At the DFT (r2SCAN) level, AgTi<sub>3</sub> (P4/mmm, #123) shows a lowest optical-branch frequency at the BZ center (negative for an imaginary mode) of 110.9 cm^-1.
According to DFT (LDA), Mg6SnPbNF (F-43m) has a lowest optical-branch frequency at the BZ center (negative for an imaginary mode) of 80.42 cm^-1.
According to SevenNet-l3i5 (machine-learned potential), Hf2Zr3MoN6 (P-62m) has a lowest optical-branch frequency at the BZ center (negative for an imaginary mode) of 64.39 cm^-1.
According to DFT (LDA), VW (Fd-3m, #227) (on the lattice of TaW) has a lowest optical-branch frequency at the BZ center (negative for an imaginary mode) of 147.6 cm^-1.
At the GFN1-xTB (tight binding) level, Pb<sub>4</sub>SSe<sub>2</sub>Te (R3m, #160) (at 2 GPa) shows a lowest optical-branch frequency at the BZ center (negative for an imaginary mode) of 26.86 cm^-1.
At the DFT (r2SCAN) level, BaSn<sub>2</sub>Te<sub>4</sub>Tl<sub>2</sub> (C2/m, #12) (+3% uniaxial strain along [010]) shows a lowest optical-branch frequency at the BZ center (negative for an imaginary mode) of 15.30 cm^-1.
According to DFT-PBEsol, BrFr<sub>6</sub>IS<sub>2</sub> (P-6m2, #187) has a lowest optical-branch frequency at the BZ center (negative for an imaginary mode) of -26.26 cm^-1, an ε<sub>∞</sub> (isotropic average) of 3.579 and a static refractive index n(0) averaged over directions of 1.892.
According to DFT-PBEsol, AlC<sub>2</sub>Ta<sub>3</sub> MAX phase (+1% uniaxial strain along [0001]) has a lowest optical-branch frequency at the BZ center (negative for an imaginary mode) of 48.43 cm^-1.
According to PET-MAD-S 1.6 (machine-learned potential), CGe<sub>5</sub> (P2<sub>1</sub>, #4) has a lowest optical-branch frequency at the BZ center (negative for an imaginary mode) of 52.83 cm^-1.
At the DFT (LDA) level, WAl (P4/mmm) shows a lowest optical-branch frequency at the BZ center (negative for an imaginary mode) of 194.8 cm^-1.
According to vdW-DF3-opt1, As<sub>2</sub>CsMg<sub>4</sub>P (P4/mmm, #123) has a lowest optical-branch frequency at the BZ center (negative for an imaginary mode) of 47.36 cm^-1.
According to DFT-PBEsol, BiK<sub>2</sub>LaS<sub>4</sub> (P2/m, #10) has a lowest optical-branch frequency at the BZ center (negative for an imaginary mode) of 46.79 cm^-1, an ε<sub>∞</sub> (isotropic average) of 6.026 and a static refractive index n(0) averaged over directions of 2.455.
According to DFT-PBEsol, Al3PAs2 (P63mc) (-3% uniaxial strain along [1-100]) has a lowest optical-branch frequency at the BZ center (negative for an imaginary mode) of 42.92 cm^-1, a lattice thermal conductivity (κ<sub>xx</sub> + κ<sub>yy</sub> + κ<sub>zz</sub>)/3 at 300 K of 36.33 W/(m K), a phonon thermal conductivity perpendicular to the c-axis at 300 K of 40.57 W/(m K), a lattice thermal conductivity κ<sub>L</sub> along c at 300 K of 27.84 W/(m K) and an average κ<sub>L</sub> at 300 K (isotopically pure) of 36.33 W/(m K).
According to DFT-PBEsol, Al<sub>3</sub>MoTi<sub>2</sub> (Cmmm, #65) has a lowest optical-branch frequency at the BZ center (negative for an imaginary mode) of 187.2 cm^-1, an electron-phonon coupling parameter of 0.397 and a mean free path of electrons at 300 K of 5.959 nm.
At the hybrid DFT (HSE06) level, AuBaO<sub>4</sub> (P-1, #2) shows a lowest optical-branch frequency at the BZ center (negative for an imaginary mode) of 54.61 cm^-1.
At the DFT (r2SCAN) level, Be<sub>4</sub>CdTe<sub>5</sub> (I-4m2, #119) shows a lowest optical-branch frequency at the BZ center (negative for an imaginary mode) of 40.91 cm^-1.